[rVV10] WTiTe4 in Cm: computed band gap = 0.00 eV
[rVV10] monoclinic Au2SiSe3 in No. 9 (remark: doubtful: it includes the strain energy of another functional's geometry): formation energy = -0.08 eV per atom
[r2SCAN+D3(BJ)-ATM+SOC] triclinic C14H4Br6N4 in No. 2 (remark: doubtful): electron effective mass = 4.99 electron masses
[LAK] tetragonal Mo2Au in No. 139, at 5 gigapascals: density of states within about 0.2 eV of the Fermi level = 0.633 states/eV per atom, mean Fermi velocity = 5.898 10⁵ m/s
[r2SCAN+D3(BJ)] thiourea (CH4N2S) in No. 62, at 2 gigapascals (remark: doubtful): hole mass (harmonic mean over directions) = 1.095 m_e
[MACE-MPA-0 (machine-learned potential)] orthorhombic SrPb2Hf3O9 in No. 65: volume = 14.3 Å³ per atom
[revM11] CsSnBr3 in P4/mbm: onset of strong absorption (10 per μm) = 6.153 eV, reflectance at 589 nm = 8.262 %, refractive index at 589 nm = 1.807, extinction coefficient at 589 nm = 0.000, refractive index at 193 nm = 2.425, extinction coefficient at 193 nm = 0.338
[r2SCAN+D3(BJ)] triclinic C20H20F6O4PS12 in No. 2, at 1.5 gigapascals (remark: without LO-TO splitting): highest zone-center phonon = 3185 cm⁻¹